First-principles data

compound  space group  system  theory  ionisation energy [eV]  experiment
ZrSnS4  P2/m  sheet, 1 layer  DFT-LDA  6.65  -
Al₃BN₄  -  two-dimensional structure  TPSS  5.35  -
B1 magnesium monoxide  -  (1 1 0)-oriented surface, 7.4 Å thick  r²SCAN  4.79  MgO (Fm-3m): ionisation energy = 9.1 eV (UPS)
B₂NP  R3m  (11-20)-oriented surface, 8.7 Å thick  DFT-LDA  5.07  -